DFT results

Formula  Space group  Method  Elastic constant (C11) [GPa]  Elastic constant (C12) [GPa]  Elastic constant (C13) [GPa]  Elastic constant (C33) [GPa]  Elastic constant (C44) [GPa]  Elastic constant (C66) [GPa]
YPtAuGa2  P4/nmm  DFT (r2SCAN)  157  96.4  113  174  35.3  20.9